Simulation summary

(11-20)-oriented Ba2CaSr surface (R3m, #160), 6.2 Å film / HSE06 / theoretical E_gap 0.00 eV
(110)-oriented FeTaTi2 surface (P4/mmm, #123), 6.3 Å film / r2SCAN / average DOS within approximately ±0.2 eV of the Fermi level 0.798 states/eV per atom
(100)-oriented Ba2Bi2Zn surface (Cmc21, #36), 9.7 Å film / EV93 / electron affinity χ 2.58 eV
(010)-oriented Ge2N4Si surface (P21/m, #11), 4.5 Å film / r2SCAN / mean nearest-neighbour distance 1.726 Å / extent of the slab's atomic coordinates along the surface normal 3.713 Å / shortest interatomic distance 1.613 Å
Ga2GePd8 (Immm, #71) / PBEsol / average DOS within approximately ±0.4 eV of the Fermi level 0.448 states/eV per atom / G_VRH 48.50 GPa / E_Hill 133.2 GPa / Poisson's ratio νH in the Hill approximation 0.373 / longitudinal wave velocity of the polycrystalline aggregate 4.691 km s⁻¹ / transverse elastic wave velocity in the polycrystal 2.108 km s⁻¹
Al5V (P6322, #182) / PBEsol / formation enthalpy -0.14 eV/atom
CaF12Sb2 (P-1, #2), free-standing 2D crystal, 1 layer / rVV10 / valence band maximum below the vacuum level 10.82 eV
GeMoSi3W (P4/mmm, #123), neutral vacancy on the silicon sublattice (next to 1 Ge, 4 Mo, 4 Si and 1 W), 48-atom cell, from the pure elements / r2SCAN / formation enthalpy 2.68 eV